First-principles data

| crystal | symmetry | system | functional | remark | binding energy of the solute–vacancy pair (positive values mean binding) [eV] |
|---|---|---|---|---|---|
| RuTi | Pm-3m | Nb migration by the vacancy mechanism, on Ru's site, paired with a vacancy of Ru | PBEsol on r2SCAN geometries | not checked against measurements; a structure wasn't relaxed in its final electronic state | -0.09 |